Simulation summary

1. α-cristobalite SiO₂(101) surface with 4.9 single silanol groups/nm², reaction O-H* + GeF4 → O-GeF3* + HF (first ligand exchange), in-plane supercell area of 1.63 nm²: r²SCAN+rVV10 (remark: the saddle covers only part of the step) vibrational zero-point contribution to the energy barrier from the adsorbed state -0.05 eV, zero-point vibrational energy (ZPVE) correction to the transition state energy with respect to the isolated reactants -0.01 eV